| Compound | Symmetry | System | Method | Remark | Result |
|---|---|---|---|---|---|
| Zr-doped stepped Mo(321) (one dopant atom on the Mo site 2.3 Å below the surface) | - | - | RPBE on rescaled rev-vdW-DF2 geometries | the same calculation in rev-vdW-DF2 missed its lab check on pure metals; run without spin, though it may be magnetic | formation energy of substitutional Zr on the Mo site (referenced to the elemental solids) -0.11 eV; segregation energy relative to the equivalent site 4.0 Å below the surface (negative if this site is favored) 0.04 eV |
| BN | F-43m | substitutional cobalt impurity at the boron site, charge 0, spin 1, about Cs symmetry, nucleus: N with 3 B at 1.51 to 1.55 Å and 1 Co at 1.78 Å, 1.78 Å from the atom with the most spin, mean of 2 alike | HSE06 | - | ¹⁴N A-tensor eigenvalue of smallest magnitude -0.28 MHz; ¹⁴N principal hyperfine coupling constant (middle by magnitude) 1.90 MHz; A(¹⁴N) principal value (largest in magnitude) 7.16 MHz; core polarisation term of the ¹⁴N isotropic HFCC -1.59 MHz |
| the transition state of the gas-phase protolysis Ta(OH)3Br2 + H2O → Ta(OH)4Br + HBr | - | singlet path, step 2 of 2 | ωB97X-D3(BJ) | - | scissile Ta–Br bond distance 4.09 Å; bond order (Mayer) of the Ta–Br bond broken on going from reactants to products 0.04; scissile H–O bond distance 1.30 Å; bond order (Mayer) of the H–O bond broken on going from reactants to products 0.32; r(Ta–O) for the bond made in the reaction 2.05 Å; Mayer bond order of the Ta–O bond formed in the reaction 0.74 |
| P42/nmc tetragonal Hf0.5Zr0.5O2 containing 6.25% yttrium and 6.25% phosphorus on the metal sites | - | stress-free, Hf14Zr14Y2P2O64 SQS supercell, one configuration | HSE06 on r²SCAN+rVV10 geometries | the same calculation in r2SCAN+rVV10 missed its lab check; the tetragonal cell is distorted, and is tetragonal only on average | energy difference from the polar Pca2_1 phase, E − E(Pca2_1) -98.7 meV per formula unit |
| fcc Cu Σ17(410)[001] STGB with a solute Ar atom | - | substitutional at the most open Cu site, one solute per 0.79 nm² | r2SCAN | this method missed its lab check | segregation energy from substitutional solution in bulk copper (negative when the solute is bound) -2.01 eV |
| amorphous GaZnO_x (Ga/Zn = 1/1) | - | Zn atom (bonded to 4 O at 1.96 to 2.03 Å), pristine structure from quench run 3 | LAK on r²SCAN geometries | such values missed their lab check; a learned potential made the glass | ⁶⁷Zn quadrupole coupling constant (C_Q) -13.3 MHz |
| MgO | Fm-3m | interstitial Al, charge +1, no free-carrier scattering | HSE06 (partly with r²SCAN force constants) + T-matrix and Boltzmann transport | the same calculation in r2SCAN missed its lab check on dopants that give free carriers; the defect's scattering is probably a little low | defect concentration at which κ_latt(300 K) is 10% below its defect-free value 9.8e+18 per cm³; defect concentration at which κ_latt(300 K) is 50% below its defect-free value 1.3e+20 per cm³ |
| 4H-SiC | - | cobalt interstitial defect, polytype 4H, +1 charge state, 2 unpaired electrons | PBEsol (partly with r²SCAN force constants) + T-matrix | not checked against measurements; the defect's scattering is probably a little low; a charged defect's resonance can depend on the cell's size; leaves out scattering by the defect's spin or reorientation | lowest phonon scattering resonance frequency (sharp or broad) from phase-shift analysis 4.3 THz |
| WF6 adsorbed on AlN(10-10), with one OH on each top Al and one H on each top N | - | coverage 1.08 per nm², reacted: WOF6 (with O from the surface, on Al) | HSE06-D3//r²SCAN+rVV10 | not checked against measurements; the surface is metastable, as it has a lower form; other products may be lower | ΔE_ads, reactive, from the gas phase (exothermic < 0) -1.47 eV |
| diamond-cubic Ge | Fd-3m | sulfur–carbon defect pair (S(Ge)–C(Ge)), at the measured lattice, charge +1, C3v symmetry, local vibrational mode: the 2nd highest of 2 | RPBE | - | harmonic vibrational frequency (64-site supercell, single k-point) 297 1/cm |
| bare (0001) surface of hexagonal La2O3 | - | etch step *LaBr2 + HBr(g) → *LaBr2-Br + H (on 1 O), where Br is shared with La (HBr splitting its H-Br bond; once the site has reacted with 2 HBr), simulation box with 1.20 nm² in-plane area | RPBE//r²SCAN+rVV10 | not checked against measurements; a barrierless path may exist; a lower path may exist; the saddle may be that of another motion | ΔE‡ relative to the adsorbed reactants 0.02 eV; E(TS) − E(separated reactants) 0.05 eV; Ea (reverse) 1.44 eV |
| amorphous GaZnO_x (Ga/Zn = 1/2) | - | Ga atom (neighbours O at 1.86, 1.89, 2.07 and 2.10 Å; H at 1.67 Å; nearest metal Zn at 2.83 Å; 1.67 Å from the defect) at an O vacancy holding one H (charge +1; as H on metal; the missing O was bonded to 1 Ga and 3 Zn; nearest metals Ga at 1.9 Å, Zn at 2.0 Å, Zn at 2.5 Å, Zn at 2.6 Å and Zn at 3.5 Å) | HSE06 on r²SCAN geometries | such values missed their lab check; a learned potential made the glass | ⁷¹Ga QCC (C_Q) 13.4 MHz; asymmetry ηQ of the quadrupole coupling tensor 0.79 |
| Al(CH3)2Cl* → Al(CH3)Cl* + CH3* on the Al/Sc-terminated Al3Sc(111) surface with 16.4 preadsorbed Al atoms/nm² | - | slab area 1.16 × 10⁻¹⁴ cm² per cell | r²SCAN+rVV10//rev-vdW-DF2 | the same calculation in rev-vdW-DF2 missed its lab check on clean surfaces' barriers; the saddle has no imaginary mode on a rigid slab; the surface itself rearranges | ETS − E(gas-phase reactant) -1.08 eV |
| Mo_3 on Si(111):CH3, one CH3 per outermost Si atom | - | - | r²SCAN+rVV10 | this method missed its lab check; reactions weren't searched for, so a lower one may exist | energy difference E(surface bonds broken) − E(lowest intact form) -5.19 eV |
| pristine (111) facet of Ni | - | ordered monolayer of the alcohol C4H10O (R-OH → RO* + ½ H2, R = butyl), packing density 3.85 molecules/nm², 1 per supercell | optB88-vdW on rev-vdW-DF2 geometries | not checked against measurements; uncertain by about 0.2 μB | change in slab spin moment due to the molecular overlayer (ferromagnetic state) 0.2 μB per molecule |
| C on O's site with added H near the interface of amorphous SiO2 on amorphous InGaZnO4 (model 2) | - | 3.4 Å into the amorphous InGaZnO4 from interface 2 | r2SCAN | one site in one model; one charge is only metastable; the glass itself may hold the carrier; includes a wider rearrangement of the stack; the same calculation in HSE06 missed its lab check | +3/+2 trap level above the valence band edge of amorphous InGaZnO4 1.53 eV; +1/0 trap level above the valence band edge of amorphous InGaZnO4 1.56 eV |
| GaN | F-43m | in shear on (111) along [1-10], other stresses relaxed | HSE06 on r²SCAN geometries | on a coarse k-mesh that may miss the band edges | Eg at σ_max(r2SCAN) 2.21 eV |
| gas-phase reaction Hf(CH3O)(MeCp)2(CH3) + cyclo[OSiH2OSiH2OSiH2] → Hf(OSiH2OSiH2OSiH2OCH3)(MeCp)2(CH3) | - | second reactant: a molecular model of a siloxane ring of three Si; surface modeled: silica | transition-state theory with Eckart tunneling on PBE0-D3(BJ)//ωB97X-D3(BJ) | not checked against measurements; overstated, as the saddle lies below the reactants | log10(k∞/cm³ molecule⁻¹ s⁻¹) at 100 °C -18.8; log10(k∞/cm³ molecule⁻¹ s⁻¹) at 200 °C -18.5; log10(k∞/cm³ molecule⁻¹ s⁻¹) at 300 °C -18.3; log10(k∞/cm³ molecule⁻¹ s⁻¹) at 400 °C -18.1 |
| hydroxylated rutile SnO2(110), with 4.7 terminal OH and 4.7 bridging OH per nm² | - | ordered monolayer of the aminosilane C10H17NSi (O-H* + R-SiMe2(NMe2) → O-SiMe2R* + HNMe2, R = phenyl), packing density 3.11 molecules/nm², 2 per supercell | rev-vdW-DF2 | this kind of calculation missed its lab check; sensitive to the slab's thickness; such changes were mostly too negative | ΔWF upon coating (vacuum-level offset, band bending not included) -0.35 eV |
| rearranged form of amorphous SiO2 with OH, then modified (added HF: 0.7 per nm²) | - | recoil ejection of Si(OH)2 from the surface, kick along the outward normal to the group Si(OH)2 as a whole, which has 2 Si-O bonds to the surface and whose Si lies 2.52 Å below the highest atom, 1.45 nm² cell at 0 K | HSE06 on r²SCAN geometries | not checked against measurements; a learned potential made the glass | frozen-fragment dissociation energy for loss of neutral Si(OH)2 10.83 eV |
| Pt-Al compound PtAl2 | Fm-3m | vacancy-assisted vanadium migration, substituting for Al, as a complex with a vacant Al site | optB86b-vdW on r²SCAN geometries | not checked against measurements; activation energies built on it missed their lab check | migration energy for three-dimensional diffusion 0.97 eV; energy of the highest solute–vacancy exchange transition state above the lowest-energy solute–vacancy pair 0.96 eV |
| P42/nmc tetragonal Hf0.5Zr0.5O2 containing 3.12% calcium and 3.12% tungsten on the metal sites | - | stress-free, Hf15Zr15CaWO64 SQS supercell, one configuration | PBEsol | the same calculation in r2SCAN+rVV10 missed its lab check | energy difference from the polar Pca2_1 phase, E − E(Pca2_1) 33.7 meV per formula unit |
| Pd segregated to the coincidence interface between Cu(111) and C-terminated 3C-SiC(-1-1-1) | - | one impurity atom per 0.72 nm², near-coincidence match of 13:9 surface cells, in-plane rotation 13.9°, misfit accommodated by straining SiC -1.4% and -1.4% | RPBE | the same calculation in r2SCAN missed its lab check; an idealized interface, with no sites tried inside the SiC | Rice-Wang strengthening energy per solute atom (positive = strengthening, negative = embrittling), solute remaining on the Cu surface -0.09 eV |
| Si-site Ti substitution at the coincidence interface joining tetragonal MoSi2(110) to Si-terminated 3C-SiC(111) | - | one impurity atom per 0.71 nm², near-coincidence match of 4:9 surface cells, in-plane rotation 0.1°, misfit accommodated by straining SiC -2% and -2.3% | r2SCAN | this method missed its lab check; an idealized interface, with no sites tried inside the SiC | effect of solute on work of separation, per solute atom, Rice-Wang (positive = cohesion-enhancing, negative = embrittling), MoSi2-side fracture surface carrying the solute 0.64 eV; areal change in work of separation caused by the solute (negative if embrittling), solute on the MoSi2 fracture surface 0.14 J m-2 |